First-principles data

| crystal | space group | case | method | specific surface energy [J m⁻²] |
|---|---|---|---|---|
| BeZn₂Se₂Te(112̄0) surface | P3m1 | 8.0 Å film | DFT-r2SCAN | 0.41 |